Compound  Space group  System  Functional  Result
IrAgSbO₆  P3̄1c, No. 163  121Sb Mössbauer resonance  DFT-r2SCAN  Sb isomer shift relative to InSb 6.01 mm/s; eQV_zz(Sb) -2.85 mm/s; electric field gradient Vzz at Sb 6.50 ×10²¹ V/m²; (Vxx − Vyy)/Vzz at the Sb site 0.12
Ni₂Y₃B₂N₃  I4/mmm, No. 139  -  DFT-r2SCAN  CIELAB lightness L* 61; CIELAB a* (+ red, − green) 0.00; b* (CIELAB color) 2; CIELAB chroma C* 2
Dy4O4(BO3)Cl  P21/c  -  DFT-r2SCAN  mh* (13° from c*) 5.6 m_0; hole effective mass along the b axis 6.7 m_0; hole effective mass mh* at 13° from [100] 16 m_0
VGaCa₂O₆  P2₁/c, No. 14  -  DFT-r2SCAN  elastic stiffness constant C44 125 GPa; elastic stiffness constant C55 113 GPa; elastic stiffness constant C66 88.9 GPa; elastic stiffness constant C15 -1.4 GPa; elastic stiffness constant C25 1.6 GPa; elastic stiffness constant C35 -3.1 GPa
TaS₂Br₂  P1̄, No. 2  -  r2SCAN + spin-orbit coupling  hole-band spin splitting 0.00 meV; valence-band spin-splitting strength αv 0.00 eV Å; conduction-band spin splitting 0.00 meV; spin-splitting parameter α of the conduction band 0.00 eV Å
SrCm₂F₈  C2/m, No. 12  -  DFT-r2SCAN  enthalpy of formation -4.21 eV atom⁻¹
Rh₇Ge  Fm3̄m, No. 225  -  DFT-r2SCAN  bulk elastic modulus 263 GPa
V3NiAl2C  Fd-3m  -  DFT-r2SCAN  bulk elastic modulus 201 GPa